First-principles data

crystal & symmetry & system & theory & remark & result & experiment \\
\hline
B2 YZn & Pm-3m & - & PET-OMat-S (machine-learned potential) & without LO-TO splitting & top optical phonon 137 cm⁻¹ & - \\
purple plague (AuAl$_{2}$) & - & -1% biaxial strain in the (001) plane & WC & - & theoretical band gap 0.00 eV & unstrained AuAl2 (Fm-3m): band gap 0 eV (a metal, no gap) \\